Simulation summary

At the rev-vdW-DF2 level, Mg3CdO4 (space group Pm-3m) (-1% biaxial strain in the (110) plane) shows a strain energy E$_{s}$ of 2.222 meV per atom and a half-trace of the in-plane stress tensor (compression negative) of -3.149 GPa.
According to PET-OMat-S (machine-learned potential), Sc3In2Al3N8 (space group C2/m) (remark: without LO-TO splitting) has a highest phonon wavenumber at q = 0 (without LO–TO splitting) of 709 cm-1.
According to r2SCAN, tetragonal BaMn$_{2}$Bi$_{2}$ (space group I4/mmm) ((100) biaxial strain, ε = +2.4%) has a magnetic moment per atom of 0.00 μB per atom.
At the PBE level, La4Fe3Sb8 (space group P-4m2) shows a formation energy per atom of -0.63 eV/atom.
According to PBE, Pb3ZrTi2O9 (space group Pmm2) (-0.8% biaxial strain in the (001) plane) has a cell parameter a of 3.915 Å, a b lattice parameter of 11.66 Å, a c of 4.763 Å, a calculated density of 7.275 g/cm3, an average nearest-neighbor distance ⟨d$_{NN}$⟩ of 2.018 Å and a smallest first-neighbour distance of oxygen of 1.742 Å.
According to PBEsol, a sheet of InGaS2 (-0.5% biaxial strain in its plane) (remark: doubtful) has an ionization energy of 6.59 eV.
Experiment gives RbF (rock salt, Fm-3m) a density of 3.843 g/cm³ (polycrystal). At the PBE level, cubic RbF (space group Pm$\bar{3}$m) shows a calculated density of 4.207 g/cm3, an average nearest-neighbor distance ⟨d$_{NN}$⟩ of 2.992 Å, a cell parameter a of 3.455 Å and a shortest Rb nearest-neighbor distance of 2.992 Å.
At the r2SCAN level, Cd3MgZn2O6 (space group P31m) (+0.5% uniaxial strain along [11-20]) (remark: without LO-TO splitting) shows a highest phonon wavenumber at q = 0 (without LO–TO splitting) of 557 cm-1.